| formula | symmetry | functional | result |
|---|---|---|---|
| Y4UAs5 | I4/m, No. 87 | r²SCAN | principal EFG component Vzz at the Y site 0.34 ×10²¹ V/m²; quadrupole asymmetry parameter for yttrium 0.23 |
| BaPd5P3 | Cmcm, No. 63 | r²SCAN | principal EFG component Vzz at the Ba site 8.01 ×10²¹ V/m²; quadrupole asymmetry parameter for barium 0.09; magnitude of e²qQ/h at the Ba site 45.7 MHz; Ba NQR frequency ν_NQR (highest line) 22.9 MHz |
| GdTa7O19 | P-6c2, No. 188 | r²SCAN | principal EFG component Vzz at the Gd site 0.70 ×10²¹ V/m²; quadrupole asymmetry parameter for gadolinium 0.00; magnitude of e²qQ/h at the Gd site 21.5 MHz; Gd NQR frequency ν_NQR (highest line) 10.7 MHz |
| La2Pd2Ge3 | Cmcm, No. 63 | r²SCAN | principal EFG component Vzz at the Pd site -1.69 ×10²¹ V/m²; quadrupole asymmetry parameter for palladium 0.66; magnitude of e²qQ/h at the Pd site 27.0 MHz; Pd NQR frequency ν_NQR (highest line) 7.55 MHz |
| BaSrTi2O6 | P4/mmm, No. 123 | r²SCAN | principal EFG component Vzz at the Ba site 0.92 ×10²¹ V/m²; quadrupole asymmetry parameter for barium 0.00; magnitude of e²qQ/h at the Ba site 5.26 MHz; Ba NQR frequency ν_NQR (highest line) 2.63 MHz; principal EFG component Vzz at the Sr site -0.43 ×10²¹ V/m²; quadrupole asymmetry parameter for strontium 0.00 |
| Cr2GaC | R3m, No. 160 | r²SCAN | principal EFG component Vzz at the Ga site -11.5 ×10²¹ V/m²; quadrupole asymmetry parameter for gallium 0.14; magnitude of e²qQ/h at the Ga site 47.7 MHz; Ga NQR frequency ν_NQR (highest line) 23.9 MHz; principal EFG component Vzz at the C site -0.54 ×10²¹ V/m²; quadrupole asymmetry parameter for carbon 0.36 |
| KLiTiSe3 | C2/c | r2SCAN+rVV10 | principal EFG component Vzz at the K site 0.87 ×10²¹ V/m²; quadrupole asymmetry parameter for potassium 0.90; magnitude of e²qQ/h at the K site 1.26 MHz; K NQR frequency ν_NQR (highest line) 0.711 MHz; principal EFG component Vzz at the Li site 0.046 ×10²¹ V/m²; quadrupole asymmetry parameter for lithium 0.19 |
| Zn2Ga8Al3 | Cmmm, No. 65 | r²SCAN | principal EFG component Vzz at the Zn site 0.92 ×10²¹ V/m²; quadrupole asymmetry parameter for zinc 0.46; magnitude of e²qQ/h at the Zn site 2.70 MHz; Zn NQR frequency ν_NQR (highest line) 0.780 MHz |